First-principles data

[r²SCAN+rVV10 with HSE06 band edges] Nb₂GaC(0001) [P6₃/mmc]/6H SiC(0001)B (remark: this method failed a lab check: a barrier's change between two metals on one substrate): Schottky barrier height for electrons = 0.63 eV, Schottky barrier height for holes = 2.28 eV
[r²SCAN with HSE06 band edges] HfRh3 on ZnO(000-1) (remark: this method failed its lab check): Schottky barrier height for electrons = -0.47 eV, Schottky barrier height for holes = 2.97 eV
[r²SCAN with hybrid band edges] a-Ga₀.₈Sc₀.₂O₁.₀₉N₀.₂₇/GaN heterojunction (remark: a learned potential made the glass; this method failed a lab check: barrier for electrons): conduction-band edge of Ga₀.₈Sc₀.₂O₁.₀₉N₀.₂₇ above that of GaN = 0.529 eV
[r²SCAN+rVV10 with HSE06 band edges] interface between Os(0001) and Ta₃N₅(011): Schottky barrier height for electrons = 0.45 eV
[r²SCAN with HSE06 band edges] MoB contact on Ge(110) (remark: this method failed its lab check): Schottky barrier height for electrons = 0.45 eV, Schottky barrier height for holes = 0.20 eV
[r²SCAN with HSE06 band edges] ZrNi₂Si₂ contact on GaSb(110) (remark: this method failed its lab check): Schottky barrier height for electrons = 0.37 eV, Schottky barrier height for holes = 0.17 eV
[DFT (r2SCAN)] Al-for-Si substitution at the C49-TiSi₂(131)//Si(111) interface, 1.3 x 10^14 cm^-2 (remark: an idealized interface; this method failed its lab check): barrier height for electrons (ΦB,n) = 0.61 eV, ΦBp = 0.17 eV
[r²SCAN+rVV10 with HSE06 band edges] TiW(110) [Fd3̄m] [bcc (110)]/Ba₃V₂O₈(011̄2) [R3̄m] (remark: this method failed a lab check: a barrier's change between two metals on one substrate): Schottky barrier height for electrons = 0.58 eV, Schottky barrier height for holes = 4.77 eV
[r²SCAN+rVV10 with HSE06 band edges] DyH₂(111) [Fm3̄m]/AlN(101̄0) [P6₃mc] (remark: this method failed a lab check: a barrier's change between two metals on one substrate; 4f levels left out): Schottky barrier height for electrons = 1.73 eV, Schottky barrier height for holes = 3.91 eV
[DFT (r2SCAN)] Al substituting for Si at the TiN(111)/4H-SiC(0001) interface, 3.05 x 10^14 cm^-2 (remark: the Fermi level reaches a band edge; the cell has a built-in field; an idealized interface; this method failed its lab check on Si and Ge): barrier height for electrons (ΦB,n) = 2.63 eV, ΦBp = -0.03 eV
[r²SCAN with HSE06 band edges] HfNi₂Si₂ contact on ZnO(101̄0) (remark: this method failed its lab check): Schottky barrier height for electrons = -0.13 eV, Schottky barrier height for holes = 2.63 eV
[r²SCAN+rVV10 with HSE06 band edges] Cu(001) on Nb2O5(110) (B-type pentoxide structure): Schottky barrier height for electrons = 1.03 eV
[r²SCAN+rVV10 with HSE06 band edges] ScSi(001) [Cmcm]/KI(100) [Fm3̄m] (remark: this method failed a lab check: a barrier's change between two metals on one substrate): Schottky barrier height for electrons = 1.25 eV, Schottky barrier height for holes = 3.46 eV
[r²SCAN with HSE06 band edges] YSn3 on diamond(111) (remark: this method failed its lab check): Schottky barrier height for electrons = 4.07 eV, Schottky barrier height for holes = 1.23 eV
[r²SCAN with HSE06 band edges] VRh₃ contact on H-terminated diamond(001) (remark: this method failed its lab check): Schottky barrier height for electrons = 4.36 eV, Schottky barrier height for holes = 0.94 eV
[r²SCAN with HSE06 band edges] NiP₃ contact on GaN(101̄0) (remark: this method failed its lab check): Schottky barrier height for electrons = 0.64 eV, Schottky barrier height for holes = 2.51 eV